Formula & Symmetry & System & Theory & Result \\
\hline
Mg2ZnO3 & C2/m & -3% biaxial strain in the (010) plane, other dimensions held & PBEsol & effective mass of electrons 0.31 m_e \\
Al4TeSSe2 & - & nanosheet & HSE06@PBE & theoretical band gap 2.2 eV \\